Computed values

r2SCAN+rVV10 run on SnSiSeS (space group P21/m) finished: shear modulus = 19 GPa, Young's modulus = 46 GPa